With HSE06 on r2SCAN geometries, we obtain for a Ga atom (neighbours O at 1.86, 1.86, 1.89 and 1.89 Å; H at 2.07 Å; nearest metal In at 2.98 Å; 2.07 Å from the defect) at interstitial H (charge 0; as H on metal; nearest metals Ga at 2.1 Å, Ga at 2.1 Å, Ga at 2.6 Å, Ga at 3.0 Å and Ga at 3.1 Å) in a-InGaO (In:Ga = 1:5) (remark: a learned potential made the glass; this form is never the stable one in HSE06) a s contribution to the local spin moment in the PAW sphere of -0.007 electrons, an α minus β p-electron population in the atom's PAW sphere of -0.003 electrons and a net spin of d character in the atom's projector augmented-wave sphere of 0.012 electrons.
Calculations on the gas-phase ligand exchange CuCl + Al(C2H5)3 → Cu(C2H5) + Al(C2H5)2Cl with ωB97X-D3(BJ) yield a singlet TS entropy with respect to the isolated reactants (step 2 of 2, 298 K, 1 bar) of -182.7 J/(mol K) and a zero-point energy contribution to the transition-state enthalpy relative to the separated reactants (singlet pathway, step 2 of 2) of 4.5 kJ/mol.
With r2SCAN + Boltzmann transport with a constant relaxation time, we obtain for Y4Co3Ga16 (P4/mmm) (r2SCAN structure) (remark: this method missed its lab check on Hall coefficients for a constant mean free path; so anisotropic that a polycrystal's value can lie far from the mean) an ordinary Hall coefficient R0 at 295 K in a weak field parallel to a (negative for electron-like carriers) of -14.1 ×10⁻¹⁰ m³/C, an ordinary Hall coefficient R0 in the low-field limit (T = 295 K, H ∥ c, negative for electrons) of 2.41 ×10⁻¹⁰ m³/C and an ordinary Hall coefficient R0 in the weak-field limit at 295 K, averaged over directions (negative for electron-like carriers) of -8.59 ×10⁻¹⁰ m³/C.
Calculations on a Si–N defect pair (Si_C–N_i) in 4H-SiC (P6_3mc, #186) (4H polytype, charge +1, on the C site with 4 Si at 1.88 to 1.90 Å, atom: C with 5 Si at 1.95 to 2.10 Å, 2.1 Å from the defect) with PBEsol ΔSCF on r2SCAN geometries (remark: such values missed their lab check) yield a C 1s XPS chemical shift vs. the equivalent site in the defect-free crystal of 1.55 eV and a C 1s binding energy minus its site-averaged value in the defect-free lattice of 1.52 eV.
With DFT (PBEsol), we obtain for polar orthorhombic Hf0.5Zr0.5O2 (space group Pca2₁) (biaxially strained (-2%) (011) film, one Hf16Zr16O64 special quasi-random supercell, monodomain state, direction 1 the long axis and direction 3 the polar axis, with P measured from fluorite) (remark: not checked against measurements) an elastic tensor component C44 of 85 GPa, an elastic tensor component C55 of 97 GPa and an elastic tensor component C66 of 138 GPa.
Calculations on V_O defect in amorphous Ga2O3 (structure 4, 180 atoms per cell, EF = EC, μ = ½E(O2)) with HSE06 (relaxed in HSE06) (remark: a learned potential made the glass; not checked against measurements; corrected for the glass's own relaxation; a lower path may be missing) yield an E_f + Em (lowest formation energy, long-range migration barrier), q = +2 of 5.15 eV.
With r2SCAN+rVV10, we obtain for the reaction [C2H5O]* + Mo(PhEt)2 → [C2H5O]Mo(PhEt)* + PhEt (Mo(PhEt)2 = bis(ethylbenzene)molybdenum) at a full inhibitor layer of ethanol (bound by EtOH → C2H5O* + ½ H2; 6.7 per nm²), less one molecule per cell, on clean (100) surface of TiN (1.78 nm² surface unit cell) (remark: an unconfirmed saddle) a Bader charge of the reacting O atom at the transition state of -1.19 e and a Bader charge of the reacting Mo atom at the transition state of 1.01 e.
Calculations on an O atom (bonded to 3 Hf at 2.08 to 2.12 Å; 3.1 Å from the defect's centre; 4.3 Å into the monoclinic HfO2(010) from the electrode's outer plane) at N on O's site (4.3 Å into the monoclinic HfO2(010) from the electrode's outer plane) in a stack of (010)-oriented monoclinic HfO2 between two (001)-oriented TiN electrodes with r2SCAN ΔSCF (remark: atoms' shifts narrowly missed their lab check; one small model of the interface; the stack has a lower, rebuilt form; includes a wider rearrangement of the stack) yield a defect-induced shift in the O 1s binding energy of the same atom of 0.62 eV.
Calculations on C on O's site next to Ti on Hf's site in monoclinic HfO2 (P21/c) (charge +4, at a 3-fold site of O, C1 symmetry) with r2SCAN meta-GGA yield an average distance between the defect C atom and 2 neighboring O atoms of 1.314 angstrom and a net μ_spin of 0 μB.
With optB88-vdW//rev-vdW-DF2, we obtain for cyclo[CH(O)CHCHCHCH]_ads → Cp_ads + O_ads on the (10-11) facet of Ru (remark: the same calculation in rev-vdW-DF2 missed its lab check) a forward barrier Ea,fwd, referenced to the adsorbed reactant of 0.57 eV.
Calculations on the SiI adsorbate on a Ni/Si-terminated NiSi(010) slab (bulk axes b < a < c) with r2SCAN+rVV10//rev-vdW-DF2 (remark: the same calculation in rev-vdW-DF2 missed its lab check) yield a formation energy relative to SiH4(g), HI(g) and H2(g) of -1.97 eV.
Calculations on the H interstitial in Ti2AlC (P6_3/mmc, #194) (other low-energy H site, coordination 3 Ti + 3 Al + 1 C, distance to nearest ideal Ti position 2.07 Å) with r2SCAN meta-GGA yield a smallest ħω of the three localized H modes in a rigid host lattice of 91 meV, a second-lowest of the three local vibrational mode energies of H (host atoms fixed) of 91 meV and a vibrational quantum hν of H in a rigid host (stiffest of three modes) of 123 meV.